Computed values

Task: estimate the r2SCAN result for Ag₂AsCuS₄ (I4̄, no. 82).
Answer: C11 83.9 GPa, C12 60.4 GPa, C13 57.5 GPa, C33 73.5 GPa, C44 16.6 GPa and C66 26.8 GPa